First-principles data

Compound & Space group & Case & experiment & Method & Remark & Result \\
\hline
hexagonal-diamond Ge & P63/mmc & (0001) surface, 10.0 Å film, hydrogen-capped & - & PET-OMAD-S (machine-learned potential) & - & surface energy relative to the bulk and H2 molecules 0.270 J/m² \\
FeNiSe2 & P-3m1 & - & - & GGA-PBE & without LO-TO splitting & highest zone-center phonon 210 cm-1 \\
trigonal PtS$_2$ & P-3m1 & two-dimensional structure, 3 ML & - & optB88-vdW & - & electron affinity 5.00 eV \\
orthorhombic CsNa$_2$BO$_3$ (100) & Pmmn & t$_{film}$ = 14.7 Å & - & HSE06@PBE & - & ionization potential 5.48 eV \\
rutile (TiO$_2$) & - & antimony at the titanium position (SbTi), on 1 of 8 sublattice sites & undoped TiO2 (rutile, P42/mnm): band gap = 3.0 eV (direct) & GGA-PBEsol & doubtful: the moment doesn't fit the electron count, so bands are partly filled on this k-mesh & calculated widest gap near the Fermi level 1.704 eV; calculated gap between filled and empty levels 0.000 eV \\
MoNi3 & Pmmn & (100) surface, 6.4 Å film & - & WC & doubtful: it includes the strain energy of another functional's geometry & surface energy 2.56 J/m2 \\
B2 MgY & Pm-3m & (110) surface, 8.1 Å film & - & GGA-PBE & - & mean distance to the nearest neighbour 3.241 Å; distance between the film's outermost nuclei 5.370 Å; shortest distance between two atoms 3.193 Å \\
rhombohedral Rb$_2$Zr$_3$OF$_{12}$ & R-3m & neutral rubidium vacancy defect (VRb) (site 3 of 3), simulation box of 36 atoms & - & GGA-PBEsol & - & mean outward shift of the defect site's first shell of neighbours 0.077 Å; largest shift of a host atom 0.517 Å \\
rhombohedral GeSi$_5$C$_2$ (11-20) & R3m & t$_{film}$ = 6.5 Å & - & PBE+D3(BJ) & - & density of states within about 0.2 eV of the Fermi level 0.200 states/eV per atom \\
cubic Co (001) & Fm-3m & t$_{film}$ = 10.4 Å & bulk Co (A1, Fm-3m): band gap = 0 eV (metallic, no gap) & GGA-PBEsol & - & calculated band gap 0.00 eV \\
orthorhombic TaNb$_3$O$_8$ & Cmmm & neutral niobium vacancy defect (VNb) (site 1 of 2), 24-site supercell, all Δμ = 0 relative to the elemental phases & - & GGA-PBEsol & - & formation energy 1.65 eV \\
trigonal SiC & P3m1 & phosphorus at the carbon position (PC) (site 2 of 5), on 1 of 20 sublattice sites & - & PET-OMAD-S+D3(BJ) (machine-learned potential) & - & substitution energy 1.66 eV \\